First-principles data

Formula, Symmetry, Case, Theory, Remark, Substitution energy [eV]
AlNbZrC, "P3̄m1, #164", "tin atom occupying an aluminum lattice site (SnAl), 1 out of 8", r²SCAN, -, -0.35
ScO2, C2/m, "As substituting for O (next to 4 Sc), 1 in 16", MACE-MPA-0+D3(BJ) (machine-learned potential), -, 5.01
NbRu2Cu, P4/mmm, "Au substituting for Ru, 1 in 16", HSE, -, -0.11
Zr6Sn2O, P4/mnc, "Hf substituting for Zr (13-fold site), 1 in 24", HSE, -, 0.34
ordered Sn₀.₆Ge₀.₄S₀.₄Se₁.₆, "P3̄m1, #164", "chlorine atom occupying a sulfur lattice site (ClS), 1 out of 6", r2SCAN+D3(BJ), doubtful: it includes the strain energy of another functional's geometry, -0.06
WV₂CrN₄, "P6̄m2, #187", "sulfur atom occupying a nitrogen lattice site (S_{N}) (next to 3 V and 3 W), 1 out of 16", GGA-PBEsol, -, 3.00
In₃Hf₁₀Sb₃, "P6̄2m, #189", "tin atom occupying an indium lattice site (SnIn), 1 out of 6", r²SCAN, -, -0.43
Y3IrPd2Al3, P31m, "Pt substituting for Pd, 1 in 6", r2SCAN-L, doubtful: it includes the strain energy of another functional's geometry, -0.91
KPO2F2, Pnma, "Ge substituting for P, 1 in 4", r²SCAN, doubtful: two programs disagree under PBEsol, 4.98
MgYCu, Pbcm, "Au substituting for Mg, 1 in 8", MACE-MPA-0 (machine-learned potential), -, -1.24
ordered In₀.₇₅Ga₀.₂₅Se, "P6̄m2, #187", "antimony atom occupying a selenium lattice site (SbSe) (site 1 of 4), 1 out of 24", r2SCAN+D3(BJ), -, 1.65
δ-SnAu, -, "sodium atom occupying a tin lattice site (NaSn), 1 out of 16", GGA-PBEsol, doubtful, 0.05
hexagonal MgB₂, -, "gallium atom occupying a boron lattice site (GaB), 1 out of 48", GGA-PBEsol, -, 2.03
Sr2Bi2O5, P21/c, "Zn substituting for Bi, 1 in 8", HSE, "doubtful: a missing or small moment may come from starting with too little spin, or none", 1.45
η-Cu₃Ti₃O, -, "cadmium atom occupying a titanium lattice site (CdTi), 1 out of 12", SevenNet-l3i5 (machine-learned potential), -, 1.35
Al₈Mo₂W, "C2/m, #12", "gallium atom occupying an aluminum lattice site (GaAl) (next to 8 Al, 3 Mo and 1 W), 1 out of 24", PET-MAD-S 1.6 (machine-learned potential), -, 0.28
V₂Zr₃C₅, "R3̄m, #166", "titanium atom occupying a zirconium lattice site (Ti_{Zr}) (site 2 of 2), 1 out of 12", r2SCAN+SOC, doubtful: it includes the strain energy of another functional's geometry, 0.00
ST12 Ge, -, "substitutional rhenium impurity (ReGe) (site 1 of 2), 1 out of 48", GGA-PBEsol, doubtful, 3.32
lithium niobate-type ZnGeO₃, -, "arsenic atom occupying a germanium lattice site (AsGe), 1 out of 8", PBEsol+D3(BJ), doubtful: it includes the strain energy of another functional's geometry, 2.79
ZnCd₂S₂Se, "R3, #146", "phosphorus atom occupying a selenium lattice site (PSe) (next to 4 Cd), 1 out of 4", r2SCAN+SOC, doubtful: it includes the strain energy of another functional's geometry, 2.31
Heusler AlPd₂Ti, "Fm3̄m, #225", "molybdenum atom occupying a titanium lattice site (MoTi), 1 out of 8", r²SCAN, -, 2.39
Cr₃Cu₂SbS₈, "R3̄m, #166", "iron atom occupying a copper lattice site (FeCu), 1 out of 4", GGA-PBEsol, -, 0.52
gamma-Nb₄N₃, "I4/mmm, #139", "silver atom occupying a niobium lattice site (AgNb) (5-fold site), 1 out of 20", PET-MAD-S 1.6 (machine-learned potential), -, 2.94
ordered Na₀.₅Li₀.₅BeP, "P3̄m1, #164", "gallium atom occupying a beryllium lattice site (GaBe), 1 out of 8", r²SCAN, -, 1.38